Computed values

Q: What does HSE give for a zirconium-on-hafnium substitution neighboring a zirconium-on-hafnium substitution in monoclinic HfO₂ (charge -1, spin 1/2, about C1 symmetry, nucleus: Hf with 7 O at 2.04 to 2.26 Å, 3.56 Å from the atom with the most spin) (remark: hardly checked against measurements for such a metal; the isotropic part lacks core polarization)?
A: The ¹⁷⁷Hf Fermi contact hyperfine interaction is 9.09 MHz and the dipolar ¹⁷⁷Hf hyperfine coupling constant T (A∥ = a_iso + 2T) is -0.32 MHz.